- InGa2PAs2(100) in I-4m2, no. 119, 8.1 Å film: PBE ionization energy 4.9 eV